MACE-MPA-0 (machine-learned potential) predicts that orthorhombic Mn3B4 [Immm, no. 71] (-2.4% (100) biaxial strain) has an energy relative to the unstrained cell of 17.10 meV/atom and a mean in-plane stress, positive in tension of -15.38 GPa.
BEEF-vdW gives BaNiO3 [P63mc] (+1.5% biaxial strain in the (0001) plane) an energy relative to the unstrained cell of 2.887 meV/atom and a mean in-plane stress, positive in tension of 2.510 GPa.
PET-MAD-S 1.6 (machine-learned potential) predicts that InGaAs2 [P3m1] (+0.8% biaxial strain in the (10-10) plane) has an energy relative to the unstrained cell of 1.364 meV/atom and a mean in-plane stress, positive in tension of 0.996 GPa.
r²SCAN+D3(BJ) predicts that Bi2OS2 [P4/nmm] (-2.25% biaxial strain in the (001) plane) has an energy relative to the unstrained cell of 14.38 meV/atom and a mean in-plane stress, positive in tension of -4.673 GPa.
PET-OMat-S (machine-learned potential) gives rhombohedral V3Cr3Ge2 [R32, no. 155] (biaxially strained by +1.6% in the (0001) plane, cell otherwise fixed) an energy relative to the unstrained cell of 9.118 meV/atom and a mean in-plane stress, positive in tension of 6.921 GPa.
PET-OMat-S (machine-learned potential) gives Ti4RuCo4Ni [P4/mmm] (+1.5% biaxial strain in the (001) plane, other dimensions held) an energy relative to the unstrained cell of 7.295 meV/atom and a mean in-plane stress, positive in tension of 5.813 GPa.
LDA predicts that trigonal GaAlPSb [P3m1, no. 156] (applied [0001]–[11-20] shear of +2.25%) has an energy relative to the unstrained cell of 1.126 meV/atom and a shear stress of 0.672 GPa.
MACE-MPA-0 (machine-learned potential) predicts that tetragonal Ag12NiIn3 [P4/mmm, no. 123] (uniaxial strain ∥ [001]: +2.4%, transverse dimensions constant) has an energy relative to the unstrained cell of 2.756 meV/atom and a uniaxial stress, positive in tension of 1.955 GPa.
PET-OMat-S (machine-learned potential) gives monoclinic Pb3GeO8 [P2, no. 3] (biaxially strained by -4.5% in the (001) plane, cell otherwise fixed) an energy relative to the unstrained cell of 51.89 meV/atom and a mean in-plane stress, positive in tension of -15.85 GPa.
r²SCAN+D4 predicts that monoclinic CuAl2S3I [Cm, no. 8] (under uniaxial strain of +4.5% in the [100] direction) has an energy relative to the unstrained cell of 11.13 meV/atom and a uniaxial stress, positive in tension of 3.551 GPa.
MACE-MPA-0 (machine-learned potential) gives rhombohedral LiIr2AgO6 [R3, no. 146] (uniaxial strain ∥ [11-20]: +2%, transverse dimensions constant) an energy relative to the unstrained cell of 3.398 meV/atom and a uniaxial stress, positive in tension of 4.888 GPa.
EAM (force field) gives tetragonal FeNi9Cu2 [P4/mmm, no. 123] (uniaxial strain ∥ [001]: +2.4%, transverse dimensions constant) an energy relative to the unstrained cell of 4.197 meV/atom and a uniaxial stress, positive in tension of 4.894 GPa.
r2SCAN predicts that CaCuFeGe2 [I-4m2] (-1.2% biaxial strain in the (001) plane) (remark: not the ground state; doubtful) has an energy relative to the unstrained cell of 1.911 meV/atom and a mean in-plane stress, positive in tension of -1.282 GPa.
rev-vdW-DF2 predicts that Sn2Te3 [R-3m] (+3.6% biaxial strain in the (0001) plane) (remark: doubtful) has an energy relative to the unstrained cell of 6.960 meV/atom.
PET-OMat-S (machine-learned potential) predicts that w-indium nitride (+2.25% (0001) biaxial strain) has an energy relative to the unstrained cell of 11.18 meV/atom and a mean in-plane stress, positive in tension of 4.910 GPa.
r²SCAN+D3(BJ)+SOC gives pyrite platinum pernitride (-1.6% (001) biaxial strain) an energy relative to the unstrained cell of 13.54 meV/atom and a mean in-plane stress, positive in tension of -15.24 GPa.